{"compound": "Al₄CoCu₃", "space_group": "P4/mmm", "method": "rMS-RPBEl", "remark": "doubtful: it includes the strain energy of another functional's geometry", "formation energy per atom [eV atom⁻¹]": -0.33}
{"compound": "Y4Sc3", "space_group": "I4/mmm", "method": "optB88-vdW", "remark": "doubtful: it includes the strain energy of another functional's geometry", "formation energy per atom [eV atom⁻¹]": 0.06}
{"compound": "PdPtRu₆", "space_group": "Fm3̄m", "method": "PBEsol", "formation energy per atom [eV atom⁻¹]": 0.14}
{"compound": "Fe6AlGe2", "space_group": "P-62m", "method": "LDA", "remark": "doubtful: it includes the strain energy of another functional's geometry", "formation energy per atom [eV atom⁻¹]": -0.08}